Simulation summary

Compound	Space group	Theory	Remark	Result
CsRb2TaPo4	#121	DFT-HSE06	-	computed band gap 1.70 eV
NiTi2O2(PO4)2	P21/c	r2SCAN+U	-	energy above hull 0.0 meV/atom; density 3.62 g/cm³
Sr2AgZn	#11	DFT-r2SCAN	metallic, and in good metals electrons carry most of the heat	bulk over shear modulus 2.43; longitudinal sound speed 3.06 km/s; transverse sound speed 1.58 km/s; mean sound speed 1.77 km/s; Debye temperature 166 K; minimum lattice thermal conductivity 0.35 W/(m K)
HfRuRhGe	#119	DFT-r2SCAN	-	permittivity at 633 nm (ε1) 17; permittivity at 633 nm (ε2) 17